Calculated properties

## amorphous SiO2 surface with 4.1 OH groups per nm², band of the antisymmetric Si-O stretch of O bonded to two Si (one mode per cell) at the reacting site after the step O-H* + SiMe3(OEt) → O-SiMe2(OEt)* + CH4, slab model with a cell area of 1.5 nm²
rev-vdW-DF2 results
remark: not checked against measurements; one small patch, and a learned potential made the glass; the product may have lower forms
surface-normal component of the infrared intensity per cell: 75 km/mol